Sc4Rh8Zn2CdGa in I4/mmm
functional: DFT (r2SCAN)
DOS near EF (about ±0.4 eV): 0.386 states/eV per atom

hP16-WB3 in P63/mmc, neutral W interstitial, 48-atom cell
functional: DFT (PBEsol)
DOS near EF (about ±0.4 eV): 0.231 states/eV per atom

half-Heusler YbNiSb, neutral Yb monovacancy, supercell of 24 atoms
functional: DFT (r2SCAN)
remark: doubtful: the cells may be in different spin or electronic states, so their differences needn't come from the stated change
DOS near EF (about ±0.4 eV): 0.819 states/eV per atom

ZrInAl2 in I-4m2, tetragonal, neutral In on the Zr site, supercell of 36 atoms
functional: DFT (r2SCAN)
DOS near EF (about ±0.4 eV): 0.322 states/eV per atom